Simulation summary

the second transition state in the aqueous cleavage of the Si-O bond of SiF-O at a corner of the cube Si8O12, whose other corners bear H (a cluster model of SiO2) by F⁻, 3 further explicit waters, etchant at 1 mol/L, associative path; at this point: Si-O breaks
functional: B3LYP-D4/C-PCM
distance between the central Si and the leaving O: 2.627 Å
magnitude of the imaginary vibrational frequency: 52 cm^-1

the second transition state in the aqueous cleavage of the Si-O bond of Si(CH2CH2CF3)(CH3)2-OSiH3 (a cluster model of a silylated oxide or low-k film) by OH⁻, 3 further explicit waters, etchant at 1 mol/L, associative path; at this point: Si-O breaks
functional: B3LYP-D4/C-PCM
distance between the central Si and the leaving O: 2.335 Å
magnitude of the imaginary vibrational frequency: 106 cm^-1